Computed values

PBE gives AlO$_{6}$ScY$_{2}$ in No. 123 an average volume per atom of 11.6 Å³/atom.

PBEsol predicts that CdPbTe$_{4}$Zr in No. 160 has an average volume per atom of 30.2 Å³/atom.

MACE-MPA-0 (machine-learned potential) predicts that Ba$_{3}$HfO$_{7}$Zr in No. 107 has an average volume per atom of 16.5 Å³/atom.

PBEsol predicts that IrPd2Au3 in C2/m (-0.8% biaxial strain in the (100) plane) has an average volume per atom of 15.7 Å³/atom.

PET-OMAD-S (machine-learned potential) predicts that Cd$_{3}$SSe$_{3}$Zn in No. 8 (+1% equibiaxial strain in (001)) has an average volume per atom of 25.9 Å³/atom.

LDA gives Cd3ZnS2Se2 in Cm an average volume per atom of 24.6 Å³/atom.

LDA predicts that AsGa$_{4}$PSb$_{2}$ in No. 1 (P1 configuration, 58% heteroatomic pairs) has an average volume per atom of 24.2 Å³/atom.

PET-OMat-S (machine-learned potential) predicts that TaNb2PO10 in Pm has an average volume per atom of 15.8 Å³/atom.

PBEsol predicts that CuGe$_{2}$ in No. 139 has an average volume per atom of 16.0 Å³/atom.

PBEsol gives Ga4Al4As7Sb in Pm (-3% uniaxial strain along [001]) an average volume per atom of 23.1 Å³/atom.

PET-OMAD-S (machine-learned potential) gives LiPd$_{2}$Ti in No. 225 an average volume per atom of 14.1 Å³/atom.

PBE predicts that Sc6Co16Si7 in Fm-3m has an average volume per atom of 12.7 Å³/atom.